First-principles data

r²SCAN run on Cd7SnS2Se6 (space group P1), neutral Se-on-S antisite (next to 6 Cd), 32-atom cell finished: average outward displacement of the defect's nearest neighbors = 0.056 Å, greatest distance moved by any host atom = 0.064 Å
r²SCAN run on BaSrGa4O8 (space group Imm2), neutral Ga vacancy, 28-atom cell finished: average outward displacement of the defect's nearest neighbors = 0.132 Å, greatest distance moved by any host atom = 0.282 Å